ScSb3Se4Te2, ultrathin sheet
functional: DFT (PBEsol)
remark: doubtful
ionisation energy: 5.17 eV

ordered WSe1.5Te0.5, ultrathin sheet
functional: DFT (PBEsol)
remark: doubtful
ionisation energy: 5.16 eV

Cu2WS2Se2, sheet, -0.8% biaxial strain in its plane
functional: HSEsol
remark: doubtful: the step to a band edge, which was taken from another method's bands, may not hold here
ionisation energy: 6.31 eV

zirconium platinum sulfide (ZrPtS4), ultrathin sheet, +1.6% uniaxial strain along the shortest lattice vector, other dimensions fixed
functional: revPBE
ionisation energy: 5.99 eV